Computed values

Crystal	Space group	Functional	Result
Cr8Ru	I4/mmm	MACE-MPA-0 (machine-learned potential)	arithmetic mean of the Voigt and Reuss shear moduli 114.1 GPa; Young's modulus (Voigt–Reuss–Hill average) 287.5 GPa; single-crystal elastic constant C11 376.1 GPa; single-crystal elastic constant C12 113.5 GPa; single-crystal elastic constant C13 105.9 GPa; single-crystal elastic constant C33 391.1 GPa
MgYAg6	C2/m	PET-MAD-S 1.6 (machine-learned potential)	arithmetic mean of the Voigt and Reuss shear moduli 25.64 GPa; Young's modulus (Voigt–Reuss–Hill average) 69.22 GPa; Voigt-Reuss-Hill Poisson ratio ν_VRH 0.350